{"formula": "a-SiCN:H with 39 at.% H (modeled as Si36N22C28H54)", "case": "reaction Si-N + HF → Si-F + H-N of one molecule with one Si-N bond, at one 1.79 Å bond picked for a low product, with the attacked Si bonded to 4 N, and the leaving N to 3 Si at angles of 112° and 127° to the bond, in the product", "xc": "r²SCAN+rVV10", "remark": "the glass is a bond-switching model; the molecule splits at another bond first", "d(Si–N) between the attacked and leaving atoms [Å]": 3.16, "distance between the attacked Si and the F of the molecule [Å]": 1.62, "distance d(F–H) between the molecule's F and the H being transferred [Å]": 4.42, "d(N_leaving–H_transferred) [Å]": 1.01}
{"formula": "amorphous SiOCN with 11 at.% H (Si40O40N18C10H14 model)", "case": "reaction Si-N + NH3 → Si-NH2 + H-N of one molecule with one Si-N bond, at one 1.77 Å bond picked as typical, with the attacked Si bonded to 1 O and 3 N, and the leaving N to 3 Si at angles of 119° and 122° to the bond, with the molecule beside it, before it reacts", "xc": "r²SCAN+rVV10", "remark": "the glass is a bond-switching model", "d(Si–N) between the attacked and leaving atoms [Å]": 1.77, "distance between the attacked Si and the N of the molecule [Å]": 5.39, "distance d(N–H) between the molecule's N and the H being transferred [Å]": 1.02, "d(N_leaving–H_transferred) [Å]": 6.28}
{"formula": "Si2N2O glass", "case": "reaction Si-N + H2 → Si-H + H-N of one molecule with one Si-N bond, at one 1.73 Å bond picked as typical, with the attacked Si bonded to 1 O and 3 N, and the leaving N to 3 Si at angles of 86° and 119° to the bond, in the product", "xc": "r²SCAN+rVV10", "remark": "a learned potential made the glass; the attacked bond doesn't fully break", "d(Si–N) between the attacked and leaving atoms [Å]": 2.01, "distance of the molecule's attacking hydrogen atom from the attacked silicon atom [Å]": 1.44, "distance between the attacking H of the molecule and the transferred H [Å]": 2.49, "d(N_leaving–H_transferred) [Å]": 1.03}
{"formula": "amorphous hydrogenated silicon-rich nitride (SiN:H) with 13 atomic percent hydrogen (simulation cell Si52N56H16)", "case": "reaction Si-N + H2O → Si-OH + H-N of one molecule with one Si-N bond, at one 1.75 Å bond picked as typical, with the attacked Si bonded to 1 H and 3 N, and the leaving N to 3 Si at angles of 108° and 125° to the bond, with the molecule beside it, before it reacts", "xc": "r²SCAN+rVV10", "remark": "the glass is a bond-switching model; other bonds change too", "d(Si–N) between the attacked and leaving atoms [Å]": 1.74, "distance between the attacked Si and the O of the molecule [Å]": 3.84, "distance d(O–H) between the molecule's O and the H being transferred [Å]": 1.00, "d(N_leaving–H_transferred) [Å]": 3.38}
{"formula": "Hf2Si2O5N2 glass", "case": "reaction Si-N + H2O → Si-OH + H-N of one molecule with one Si-N bond, at one 1.69 Å bond picked as typical, with the attacked Si bonded to 3 O and 1 N, and the leaving N to 2 Si and 1 Hf at angles of 121° and 139° to the bond, with the molecule beside it, before it reacts", "xc": "r²SCAN+rVV10", "remark": "a learned potential made the glass; other bonds change too", "d(Si–N) between the attacked and leaving atoms [Å]": 1.68, "distance between the attacked Si and the O of the molecule [Å]": 3.14, "distance d(O–H) between the molecule's O and the H being transferred [Å]": 0.97, "d(N_leaving–H_transferred) [Å]": 4.13}